## Al3P2As (space group I-4m2, #119)
r²SCAN results
remark: doubtful
conduction-band effective mass: 0.33 m_0

## HfSiC2 (space group P3m1)
SCAN results
conduction-band effective mass: 0.37 m_0

## AlB7N8 (space group Cmm2, #35)
GFN1-xTB (tight binding) results
remark: doubtful
conduction-band effective mass: 1.20 m_0

## Hf5SiN8 (space group F-43m, #216)
GGA-PBE results
conduction-band effective mass: 1.25 m_0

## ordered Hf0.5Zr0.5O2 (space group P2_1/m, #11)
WC results
remark: doubtful: the differences between the cells may be largely numerical noise or rounding
conduction-band effective mass: 0.84 m_0

## cubic trisilicon tetranitride, at 4 GPa
revPBE results
conduction-band effective mass: 0.38 m_0
observed: Si3N4 (amorphous): electron mass 0.5 m_e (film, approximate value)

## Sr2HfSnO6 (space group P4/m), +1.6% uniaxial strain along [100]
GGA-PBE results
remark: doubtful
conduction-band effective mass: 0.37 m_0

## Cd6S3Se2Te (space group Cm)
GGA-PBEsol results
remark: doubtful: the differences between the cells may be largely numerical noise or rounding
conduction-band effective mass: 0.08 m_0

## VTaO5 (space group P2_1/m, #11)
PBE+D3(BJ) results
remark: doubtful
conduction-band effective mass: 1.66 m_0

## In2Sc2YN5 (space group R3m, #160), -0.75% uniaxial strain parallel to [11-20]
GGA-PBE results
remark: doubtful
conduction-band effective mass: 0.55 m_0

## BiLi6RbO6 (space group R-3m, #166)
mBJ results
conduction-band effective mass: 0.64 m_0

## TiZrSeS3O2, nanosheet
LDA results
conduction-band effective mass: 0.54 m_0

## Zr3HfO8 (space group P4/mmm)
r2SCAN+SOC results
conduction-band effective mass: 0.91 m_0

## aluminium nitride (space group P6_3/mmc, #194), +0.75% uniaxial strain parallel to [11-20]
PBEsol+D3 results
remark: doubtful
conduction-band effective mass: 0.44 m_0

## Bi2Ba2O2Se3 (space group C2/m, #12), -0.75% uniaxial strain parallel to [010]
GGA-PBEsol results
conduction-band effective mass: 0.34 m_0

## InPb2NbO6 (space group P4/mmm)
mBJ results
remark: doubtful
conduction-band effective mass: 0.57 m_0